Computed values

HSE06 predicts that LaO₄Ta (Pmma) has a formation enthalpy of -3.17 eV atom⁻¹.
r²SCAN+rVV10 predicts that Cd₂CsSe₃ (P2₁) has a formation enthalpy of -0.86 eV atom⁻¹.